DFT results

When MgCdZn4S6 (magnesium cadmium zinc sulfide) (space group R3m) is calculated with PET-OMat-S (machine-learned potential), the volume is 21.6 Å³/atom.
When CuAu-ordered GaAlN2 (space group P-4m2) is calculated with DFT (PBEsol), the formation energy is -1.01 eV/atom.
We ran hybrid DFT (HSE06) on germanium dioxide (space group R32) and found that its calculated band gap is 5.06 eV. Experimentally, GeO2 (rutile, P42/mnm) has an optical gap of 5.35 eV (direct-allowed transition).
We ran RPBE on CdGeN2 (space group P3m1) and found that its lowest optical phonon at the zone centre (negative if imaginary) is 75.13 cm⁻¹.